Compound	Space group	Method	Theoretical bandgap energy [eV]
tetragonal sodium bifluoride (NaHF2)	I4/mcm	HSE06	9.46
tetragonal potassium hexabromoplatinate(IV) (K2PtBr6)	I4/m	HSE06	2.34
trigonal SrFe2O2S2	P-3m1	r2SCAN	0.93
LiFeO2	C2/c	r2SCAN	1.49